formula	symmetry	case	functional	result
La<sub>2</sub>NiAl<sub>4</sub>Ge<sub>2</sub>(100) surface	No. 139	6.3 Å film	r²SCAN	mean distance to the closest neighbouring atom 2.644 angstrom; separation of the film's two opposite outermost atomic planes 4.348 angstrom; shortest interatomic distance d<sub>min</sub> 2.331 angstrom
Nb<sub>3</sub>Mo<sub>3</sub>Al<sub>2</sub>C<sub>4</sub>	No. 156	neutral vacant aluminum site (Va<sub>Al</sub>) (next to 6 Al and 6 Mo), 48-atom cell	r²SCAN	mean outward relaxation of the nearest neighbours around the defect 0.002 angstrom; largest atomic shift in the host crystal 0.154 angstrom
Pd<sub>8</sub>CuAuIn<sub>6</sub>	No. 139	-	r²SCAN	formation enthalpy -0.47 eV atom⁻¹
MoPd<sub>2</sub>(0001) surface	No. 166	20.2 Å film	GGA-PBEsol	surface energy per unit area 1.38 J m⁻²
YbNi<sub>4</sub>P<sub>2</sub>(001) surface	No. 136	7.1 Å film	GGA-PBEsol	density of states N(E) averaged over approximately E<sub>F</sub> ± 0.2 eV 1.290 states/eV per atom
AuAl<sub>8</sub>(110) surface	No. 139	12.0 Å film	r²SCAN	work function Φ 4.57 eV
NpAsS	P4/nmm	(100) surface, 7.6 Å film	GGA-PBEsol	near-E<sub>F</sub> spin polarization 88.39 %; highest spin magnetic moment among all atomic sites 3.360 μB
ordered Cd<sub>0.8</sub>Hg<sub>0.2</sub>S<sub>0.6</sub>Te<sub>0.4</sub>	No. 8	neutral mercury antisite on the tellurium site (Hg<sub>Te</sub>) (next to 3 Cd and 1 Hg), 30-atom cell, from the pure elements	HSE	E<sub>f</sub> 2.20 eV